First-principles data

As measured, Mg (P63/mmc) has a bulk modulus of 35.6 GPa (polycrystal). Within PET-OMat-S (machine-learned potential), hcp magnesium metal in P6₃/mmc is found to have a bulk modulus of 31 GPa.
Within MACE-MPA-0 (machine-learned potential), ScInAl₂Se₆ in R3 is found to have a bulk modulus of 61 GPa.
In experiments on GaAs (zincblende, F-43m), the bulk modulus is 77 GPa. wurtzite gallium(III) arsenide in P6₃mc was studied in PBE+D4, where its bulk modulus equals 70 GPa.
Ca₂MnVO₆ in P4/mmm was studied in GGA-PBEsol, where its bulk modulus equals 182 GPa.